DFT results

1. Cs3TeO4F (space group P-43m), +1.5% biaxial strain in the (111) plane: DFT (PBEsol) E_strained − E_unstrained 1.407 meV per atom, average in-plane stress (tensile positive) 0.565 GPa
2. chalcostibite CuSbS2 (space group Pnma), -1.6% uniaxial strain along [010]: DFT (r2SCAN) E_strained − E_unstrained 1.428 meV per atom, axial stress under uniaxial loading (tensile positive) -1.369 GPa
3. CdI2-type SnSe2, -1.5% biaxial strain in the (0001) plane: r2SCAN+D3(BJ) E_strained − E_unstrained 5.070 meV per atom, average in-plane stress (tensile positive) -2.099 GPa
4. Mg4ZnO5 (space group I4/mmm), -1.2% biaxial strain in the (001) plane: DFT (PBEsol) E_strained − E_unstrained 2.842 meV per atom, average in-plane stress (tensile positive) -4.148 GPa
5. InGa6P5As2 (space group R3m), -2.25% uniaxial strain along [11-20], other dimensions held: PET-OMat-S (machine-learned potential) E_strained − E_unstrained 4.700 meV per atom, axial stress under uniaxial loading (tensile positive) -3.014 GPa
6. β-HfMo2O8 (space group C2/c), -3% uniaxial strain along [100]: DFT (PBEsol) E_strained − E_unstrained 3.297 meV per atom, axial stress under uniaxial loading (tensile positive) -2.513 GPa
7. wurtzite CdS (space group P63mc), +2.25% shear strain between [0001] and [1-100]: WC E_strained − E_unstrained 0.589 meV per atom, shearing stress 0.336 GPa
8. InAlPAs (space group P3m1), -1.5% uniaxial strain along [1-100]: DFT (PBEsol) E_strained − E_unstrained 1.661 meV per atom, axial stress under uniaxial loading (tensile positive) -1.417 GPa
9. RbTlCuAuI4 (space group C2), +1% uniaxial strain along [100], other dimensions held: r2SCAN+D3(BJ) E_strained − E_unstrained 0.347 meV per atom, axial stress under uniaxial loading (tensile positive) 0.285 GPa
10. Mg3ZnO4 (space group P3m1), -2% uniaxial strain along [0001]: BLYP E_strained − E_unstrained 2.515 meV per atom, axial stress under uniaxial loading (tensile positive) -3.135 GPa
11. SiGeCl4 (space group Pmn21), +3% biaxial strain in the (100) plane: DFT-LDA E_strained − E_unstrained 3.124 meV per atom, average in-plane stress (tensile positive) 0.579 GPa
12. Mg2Zn2SSe3 (space group P3m1), +2% uniaxial strain along [11-20]: DFT (PBEsol) E_strained − E_unstrained 1.586 meV per atom, axial stress under uniaxial loading (tensile positive) 1.076 GPa
13. SrCu2O2 (space group I41/amd), -1.6% uniaxial strain along [110]: DFT (r2SCAN) E_strained − E_unstrained 0.710 meV per atom, axial stress under uniaxial loading (tensile positive) -0.978 GPa
14. pyrite-type ZnO2, +1% biaxial strain in the (110) plane: PET-OMat-S+D3(BJ) (machine-learned potential) E_strained − E_unstrained 1.378 meV per atom, average in-plane stress (tensile positive) 2.258 GPa
15. B2 TiCo, +3% biaxial strain in the (110) plane, other dimensions held: MEAM (force field) E_strained − E_unstrained 27.64 meV per atom, average in-plane stress (tensile positive) 10.99 GPa
16. trirutile-type MgBi2O6, -0.5% biaxial strain in the (001) plane: DFT (PBEsol) E_strained − E_unstrained 0.412 meV per atom, average in-plane stress (tensile positive) -1.040 GPa
17. Ca3GaO (space group Pm-3m), -0.8% biaxial strain in the (001) plane: DFT-LDA (remark: doubtful: the k-mesh, or the interpolation on it, may be too coarse) E_strained − E_unstrained 1.116 meV per atom, average in-plane stress (tensile positive) -0.822 GPa
18. delafossite CuInO2, +3.6% shear strain between [11-20] and [1-100]: DFT (PBEsol) E_strained − E_unstrained 2.766 meV per atom, shearing stress 1.804 GPa
19. chalcopyrite AgGaS2 (space group I-42d), -1.5% biaxial strain in the (001) plane: DFT (r2SCAN) E_strained − E_unstrained 1.927 meV per atom, average in-plane stress (tensile positive) -0.975 GPa
20. Pb2CdSnSe4 (space group R3m), +0.8% uniaxial strain along [0001]: SCAN+rVV10 E_strained − E_unstrained 0.238 meV per atom, axial stress under uniaxial loading (tensile positive) 0.428 GPa
21. PbTe (space group P63/mmc), +2.4% biaxial strain in the (11-20) plane, other dimensions held: revTPSS E_strained − E_unstrained 11.50 meV per atom, average in-plane stress (tensile positive) 2.123 GPa
22. Y2ZrP3 (space group I4/mmm), -1% biaxial strain in the (001) plane: PET-OMat-S (machine-learned potential) E_strained − E_unstrained 3.448 meV per atom, average in-plane stress (tensile positive) -2.672 GPa
23. SiGe (space group Imm2), -2.4% biaxial strain in the (001) plane: PET-OMat-S (machine-learned potential) E_strained − E_unstrained 11.51 meV per atom, average in-plane stress (tensile positive) -3.375 GPa
24. LiNbO3-type ZnGeO3, +1% uniaxial strain along [11-20]: DFT-LDA E_strained − E_unstrained 0.947 meV per atom, axial stress under uniaxial loading (tensile positive) 3.264 GPa
25. spinel ZnGa2O4 (space group Fd-3m), -0.5% uniaxial strain along [111]: DFT (r2SCAN) E_strained − E_unstrained 0.240 meV per atom, axial stress under uniaxial loading (tensile positive) -1.483 GPa
26. CdCN2 (space group R-3m), +1.5% biaxial strain in the (11-20) plane: DFT (PBEsol) E_strained − E_unstrained 3.308 meV per atom, average in-plane stress (tensile positive) 2.785 GPa
27. Ba3CaSe4 (space group P4/mmm), -1.5% uniaxial strain along [110]: DFT (r2SCAN) E_strained − E_unstrained 2.252 meV per atom, axial stress under uniaxial loading (tensile positive) -1.439 GPa
28. InGaPAs (space group Pmm2), -3.6% uniaxial strain along [001]: DFT-LDA E_strained − E_unstrained 6.437 meV per atom, axial stress under uniaxial loading (tensile positive) -2.314 GPa
29. half-Heusler ZrCoAs, +2.4% biaxial strain in the (001) plane: DFT (r2SCAN) E_strained − E_unstrained 18.05 meV per atom, average in-plane stress (tensile positive) 7.226 GPa
30. PdPbF6 (space group R-3), -1% biaxial strain in the (0001) plane: DFT (r2SCAN) E_strained − E_unstrained 0.271 meV per atom, average in-plane stress (tensile positive) -0.288 GPa
31. ScSnIO6 (space group P312), +2.4% biaxial strain in the (0001) plane, other dimensions held: DFT (r2SCAN) E_strained − E_unstrained 14.92 meV per atom, average in-plane stress (tensile positive) 6.700 GPa
32. TiS3 (space group Cmcm), +1.5% biaxial strain in the (010) plane, other dimensions held: r2SCAN+D3(BJ) E_strained − E_unstrained 4.192 meV per atom, average in-plane stress (tensile positive) 2.313 GPa